Computed values

When Mg2AgGaTe3Se [Cc] is calculated with r2SCAN meta-GGA, the formation energy is -0.74 eV/atom.
We ran vdW-DF3-opt1 on SnPt2S2Se4 [No. 156] (remark: doubtful: it includes the strain energy of another functional's geometry) and found that its formation energy is -0.42 eV/atom.
When NaSeO4 [No. 2] is calculated with r2SCAN meta-GGA, the formation energy is -1.01 eV/atom.
We ran DFT (PBEsol) on Mg2Ir4InGe3 [P-4m2] and found that its formation energy is -0.28 eV/atom.